First-principles data

LAK on r2SCAN geometries run on amorphous GaZnO_x (Ga/Zn = 1/1), O atom (bonded to 2 Ga and 1 Zn at 1.79 to 2.03 Å), non-defective cell, melt-quench realization 3 (remark: such values missed their lab check; a learned potential made the glass) finished: C_Q(¹⁷O) = -4.06 MHz
HSE06 on r2SCAN geometries run on amorphous InZnO_x (In/Zn = 1/5), O atom (bonded to 1 In and 3 Zn; 3.53 Å from the defect) at an O vacancy (charge 0; the missing O was bonded to 1 In and 3 Zn; nearest metals Zn at 1.6 Å, Zn at 2.1 Å, Zn at 2.3 Å, In at 2.6 Å and Zn at 3.3 Å) (remark: such values missed their lab check; a learned potential made the glass) finished: C_Q(¹⁷O) = -2.21 MHz